First-principles data

Task: estimate the r²SCAN result for the bound O–vacancy pair, with the vacancy on the Ta site, in tetragonal Ta4N5 (#87) (O coordinated by 3 Ta and 1 N, host N displaced from the lattice sites).
Answer: vibrational energy ħω of O in the fixed host (lowest of three modes) 37 meV, vibrational energy ħω of O in the fixed host (middle of three modes) 59 meV and vibrational energy ħω of O in the fixed host (highest of three modes) 68 meV

Q: What does r²SCAN give for an O_i center in cubic NiSi2 (#225) (O at its preferred site, with 2 Si and 1 Ni in its coordination shell)?
A: The vibrational energy ħω of O in the fixed host (lowest of three modes) is 24 meV, the vibrational energy ħω of O in the fixed host (middle of three modes) is 78 meV and the vibrational energy ħω of O in the fixed host (highest of three modes) is 98 meV.